Simulation summary

Compound & Case & Theory & Shortest C-Ru distance [Å] & Bader charge of the C solute [e] & Voronoi volume of the C solute [Å³] \\
\hline
interstitial C at the asymmetric 70° grain boundary (10 -6 -4 1)/(8 -6 -2 -9) in hcp Ru & site ranked 49 of 94 from the most stable by a learned potential, 0.99 solute atoms per nm² & r2SCAN meta-GGA & 1.99 & -0.89 & 8.4 \\